Simulation summary

compound	symmetry	system	functional	result
Mn2 Ni9 Sb1	#123	Pb dopant on a Sb site (Pb_Sb), 1 out of 4	r²SCAN	DOS within ~0.4 eV of EF 0.593 states/eV per atom; spin polarisation in the vicinity of the Fermi level -28.96 %; M_tot per cell 47.86 Bohr magnetons; maximum atom-resolved spin moment 3.656 Bohr magnetons
Al5 Ni1 Pd1 Sr1 (010)	#44	thickness t = 10.8 Å	HSE	work function 3.89 eV
Ag3 Ni5	#65	-	EAM (force field)	average volume per atom 13.8 Å³/atom
Co2 Si3 V1 (11-20)	#160	thickness t = 5.6 Å	HISS	DOS within ~0.2 eV of EF 0.392 states/eV per atom
BaPdSbO6	P312	(11-20) surface, 7.9 Å film	PBEsol+DMFT	largest persistent d-electron local moment in the paramagnet 0.183 Bohr magnetons; maximum short-time (τ = 0) d-shell moment 1.213 Bohr magnetons; quasiparticle mass enhancement 1.088
As2 Ca1 O8 V1	#12	-	HSE	maximum atom-resolved spin moment 0.853 Bohr magnetons
Ca2PtPd3Al4	P-4m2	-	optB88-vdW	DOS within ~0.4 eV of EF 0.488 states/eV per atom
SrRh2As2	P21/c	La substituting for Sr, 1 in 8	r²SCAN	lattice parameter a 4.225 Å; unit-cell parameter b 11.32 Å; c-axis lattice parameter 8.436 Å; avg. dopant–NN distance (17 neighbors) 3.482 Å; relative variation of the volume per atom -0.644 %
As2 Co1 P2 Rh1	#7	-	GGA-PBEsol	average volume per atom 15.0 Å³/atom
Co2 Nb1 Ta1	#11	-	r²SCAN	average volume per atom 14.1 Å³/atom
B6 P1	#166	-	r²SCAN	electron effective mass m* 0.36 m₀
C5 Ta2 V1 W2	#139	-	HSE12s	DOS within ~0.4 eV of EF 0.383 states/eV per atom